Calculated properties

- O vacancy near the Al2O3/Ga-terminated GaAs(001) interface, 5.9 Å into the amorphous Al2O3 from interface 2, the lower cation-terminated (001) face of GaAs against Al2O3, at a site bonded to 3 Al: HISS (remark: one site in one model; one charge is only metastable; the glass itself may hold the carrier; includes a wider rearrangement of the stack; a lower structure may be missing; the same calculation in HSE06 missed its lab check) (+2/+1) charge transition level above the VBM of GaAs 2.58 eV
- an As vacancy near the interface of HfO2 on GaAs(110), 0.9 Å into the GaAs from interface 1, the upper (110) face of GaAs against HfO2, at a site bonded to 3 Ga + 1 Hf: HISS (remark: one site in one model; a metastable level in HSE06; the defect moves or rebonds away from this site; includes a wider rearrangement of the stack; not converged with the cell's size; the same calculation in HSE06 missed its lab check) (-2/-3) charge transition level above the VBM of GaAs 1.14 eV